First-principles data

Within DD-r2SCANH, BaAu2SiTe3Se in P1 (+0.8% uniaxial strain along [100]) is found to have a calculated electronic band gap of 1.72 eV.

Within r²SCAN, Si2GeSn in P3m1 (at 1 GPa) is found to have a unit-cell parameter a of 4.036 angstrom, a c lattice constant of 6.732 angstrom, a D_calc of 4.327 g/cm3, a mean NN distance of 2.443 angstrom, a minimum distance from Ge to its nearest neighbors of 2.394 angstrom and a largest Ge–ligand distance in the first coordination shell of 2.551 angstrom.